Calculated properties

Within HSE06, In on Hf's site next to interstitial H in monoclinic HfO2 in P21/c (net spin 1 μB at charge +1 and 0 μB at charge 0) (remark: the host itself traps this carrier about as well) is found to have a (+/0) CTL above the VBM of 0.40 eV and a (+/0) CTL below the CBM of 5.32 eV.